Within r2SCAN meta-GGA, a neutral C interstitial defect (Cᵢ) in Y₄PdS₂ [Cmcm] (periodic cell with 28 atoms) is found to have a density of states within about 0.4 eV of the Fermi level of 0.568 states/eV per atom. anti-CdI2-type ditantalum carbide was studied in OFR2, where its density of states within about 0.4 eV of the Fermi level equals 0.269 states/eV per atom. Within GGA-PBEsol, the neutral Ru vacancy (V_Ru) in Nb₃Ru [P4/mmm] (periodic cell with 32 atoms) is found to have a density of states within about 0.4 eV of the Fermi level of 0.711 states/eV per atom. Sc₅Co₂Au [Fmmm] was studied in GGA-PBEsol, where its density of states within about 0.4 eV of the Fermi level equals 1.031 states/eV per atom. Zr substituting for Ti in Mg2TiIr5B2 [P4/mbm] (1 in 4) was studied in r2SCAN meta-GGA (remark: doubtful), where its density of states within about 0.4 eV of the Fermi level equals 0.211 states/eV per atom. Within GFN1-xTB (tight binding), WTiMo₂Se₈ [Cm] (remark: doubtful: it relaxed to a cell whose proportions differ from the given one's by over 8%) is found to have a density of states within about 0.4 eV of the Fermi level of 0.481 states/eV per atom. Within TM, Ag on the Ir site (Ag_Ir) in NbIr [P4/mmm] (on 1 of 16 sublattice sites) is found to have a density of states within about 0.4 eV of the Fermi level of 0.774 states/eV per atom. Within GGA-PBEsol, AgCr₄MnSe₈ [I-4m2] is found to have a density of states within about 0.4 eV of the Fermi level of 0.276 states/eV per atom, a spin polarisation near the Fermi level of 89.46 % and a largest spin moment on one atom of 3.991 μB.